Calculated properties

[hybrid DFT (HSE06)] GaAl6NP6 (Cm), Hg substituting for Al (site 2 of 6), 1 in 18 (remark: doubtful): ΔE_sub = 3.01 eV
[MACE-MPA-0 (machine-learned potential)] Sc2Ru3Ni (R-3m), Mn substituting for Sc, 1 in 8: ΔE_sub = 1.88 eV
[r²SCAN+rVV10] delafossite AlCuO2 (No. 166), rhenium replacing copper, 1 of 16 replaced: ΔE_sub = 3.48 eV
[DFT (PBEsol)] CoNiO6Y2 (No. 148), zinc replacing nickel, 1 of 4 replaced (remark: doubtful): ΔE_sub = -0.90 eV
[hybrid DFT (HSE06)] CuF4Sr (No. 140), chlorine replacing fluorine, 1 of 16 replaced: ΔE_sub = 2.46 eV
[PET-OMat-S (machine-learned potential)] Hf2NbPd9 (P4/mmm), Ti substituting for Hf, 1 in 4: ΔE_sub = 0.82 eV
[PET-MAD-S 1.6 (machine-learned potential)] C3NbW2 (No. 187), sulfur replacing carbon (next to 6 W), 1 of 12 replaced: ΔE_sub = 0.67 eV
[DFT (PBEsol)] CdHg3Se4 (No. 121), zinc replacing cadmium, 1 of 4 replaced: ΔE_sub = -0.11 eV
[DFT (r2SCAN)] palmierite-type Ba3O8V2, sodium replacing barium (6-fold site), 1 of 6 replaced: ΔE_sub = 6.25 eV
[hybrid DFT (HSE06)] Ge3Si3Ti10 (No. 38), antimony replacing silicon (site 2 of 2), 1 of 6 replaced (remark: doubtful: it includes the strain energy of another functional's geometry): ΔE_sub = 0.87 eV
[DFT (r2SCAN)] BeTe2Zn (No. 8), indium replacing zinc (site 2 of 2), 1 of 8 replaced: ΔE_sub = 1.60 eV
[DFT (r2SCAN)] Al3InN6Sc2 (No. 164), boron replacing aluminum (site 2 of 2), 1 of 12 replaced: ΔE_sub = 4.47 eV